Calculated properties

Within r²SCAN on HSE06 geometries, a Sb dopant on a Si site (Sb_Si) in β-Si₃N₄ (P6₃/m) (charge 0, spin 1/2, about Cs symmetry, nucleus: Si with 4 N at 1.67 to 1.74 Å, 3.07 Å from the atom with the most spin, mean of 2 alike) (remark: this charge is never the stable one; the isotropic part lacks core polarization) is found to have an isotropic ²⁹Si hyperfine coupling a of -6.67 MHz and an axial ²⁹Si hyperfine coupling b (A∥ = a + 2b) of -2.55 MHz. An O atom (bonded to 3 In and 1 Zn; 2.96 Å from the defect) at an O vacancy holding one H (charge +1; as H on metal; the missing O was bonded to 1 In and 3 Zn; nearest metals Zn at 1.9 Å, Zn at 2.3 Å, In at 2.6 Å, Zn at 2.9 Å and Ga at 3.2 Å) in amorphous InGaZnO₄ generated with a cooling rate of 270 K/ps was studied in r2SCAN (remark: such values missed their lab check; a learned potential made the glass; includes a lasting rearrangement of the glass), where its quadrupole coupling C_Q of ¹⁷O equals -2.05 MHz and its field-gradient asymmetry η equals 0.64. gaseous ZnEt(NMe3) (name: ethyl(trimethylamine)zinc) was studied in ωB97M-V//ωB97X-D3(BJ) (remark: not checked against measurements), where its adiabatic electron affinity (the anion is in loosely held pieces) equals 0.59 eV. the gas-phase dissociative ionization e⁻ + MoCl(PMe3) → MoCl + PMe3⁺ + 2 e⁻ was studied in ωB97M-V//ωB97X-D3(BJ) (remark: not checked against measurements), where its thermochemical threshold energy at 0 K equals 9.38 eV.